We ran harmonic transition-state theory on r²SCAN+rVV10//rev-vdW-DF2 on the reaction Ru(EtCp)* + O* → Ru(cyclo[C(CHCH3)CHCHCHCH])* + OH* on Ru(10-11) (remark: the same calculation in rev-vdW-DF2 missed its lab check on barriers; an adsorbate's ring lies on the surface, and has nearly left its metal; the barrier may be too low, as DFT didn't follow the whole path) and found that its log10 of the backward rate constant in site⁻¹ s⁻¹ at 300 °C and unit coverages is 0.4.

When an O atom (bonded to 3 In; to 4 In without the defect; 2.52 Å from the defect) at interstitial H (charge -1; as H on metal; nearest metals In at 1.7 Å, In at 2.5 Å, In at 3.1 Å, In at 3.3 Å and In at 3.4 Å) in amorphous In-Zn-O with In:Zn = 5:1 is calculated with LAK on r²SCAN geometries (remark: such values missed their lab check; a learned potential made the glass; usually not the lowest form at this charge; includes a lasting rearrangement of the glass), the ¹⁷O QCC (C_Q) is 5.01 MHz.

When beryllium-doped Si₃Ge (P-4m2) containing 7.5×10²⁰ cm⁻³ of substitutional Be_Ge (6.25% of that sublattice) (periodically doped ordered alloy, neutral impurities, r2SCAN cell parameters from before doping, excluding SOC) is calculated with r²SCAN (remark: the same calculation in HSE06 missed its lab check), the rigid-band optical effective mass of the undoped host along the c axis at the same hole density is 0.374 m0 and the optical (conductivity) effective mass of holes normal to the c axis (undoped host, RBA, same carrier density) is 0.373 m0.

When the reaction O-Hf(OiPr)3* → O-Hf(OH)(OiPr)2* + MeCH=CH2 (alkene elimination; following O-H* + Hf(OiPr)4 → O-Hf(OiPr)3* + iPrOH; the grafted Hf is bonded to one O and one OH of the surface) on (101) face of α-cristobalite (SiO₂) bearing 4.9 single silanols (≡Si–OH) per square nanometre (lateral cell size 1.63 nm²) is calculated with r²SCAN+rVV10, the Δμz per cell (z outward, surface after the step minus surface before, any gaseous product removed) is -0.02 e Å.

We ran r²SCAN on Bᵢ in VSi₂ (P6₂22) (lowest-energy site, B coordinated by 4 Si and 4 V, B from B₂H₆ with H₂ as by-product) (remark: not checked against measurements) and found that its solution energy without ZPE correction is 1.45 eV and its heat of solution with zero-point correction is 1.13 eV.

We ran harmonic transition-state theory on rev-vdW-DF2 on the reaction cyclo[CH(Si)CHCHCHCH]* → (Cp)* + Si* on Ni/Si-terminated NiSi(010) (axes b < a < c) (remark: this method missed its lab check on barriers) and found that its log10 of the forward rate constant in s⁻¹ at 200 °C is 8.8, its log10 of the forward rate constant in s⁻¹ at 300 °C is 9.7, its log10 of the forward rate constant in s⁻¹ at 400 °C is 10.3 and its log10 of the backward rate constant in site⁻¹ s⁻¹ at 300 °C and unit coverages is 6.8.

When the P21/c monoclinic phase of ZrO₂ with Sr dopants on 6.25% of cation sites and Nb co-dopants on 12.5% (σ = 0, single SQS configuration, Zr₂₆Nb₄Sr₂O₆₄) is calculated with r²SCAN+rVV10 (remark: not checked against measurements), the pseudocubic short-axis length is 5.142 Å, the middle pseudocubic lattice parameter is 5.242 Å and the longest pseudocubic lattice parameter is 5.283 Å.

We ran r²SCAN on decohesion between adjacent (101̄0) planes in Hf (P6₃/mmc) (cut across the 1.84 Å interlayer gap) (remark: r2SCAN probably overstates the clean faces' magnetism) and found that its largest site magnetic moment with the two halves pulled rigidly apart by 3.6 Å is 0.22 μB and its largest site magnetic moment with the two halves moved rigidly far apart is 0.24 μB.